Formula; Symmetry; Functional; Upper limit of the phonon spectrum [cm⁻¹]; Mean phonon frequency [cm⁻¹]; Debye temperature from the mean phonon frequency [K]; Largest phonon DOS gap [cm⁻¹]; Vibrational zero-point energy [meV atom⁻¹]; Constant-volume specific heat capacity at 298 K [J/g·K]
In6MoO12; R-3; DFT-r2SCAN; 785; 332; 636; 76; 61.7; 0.382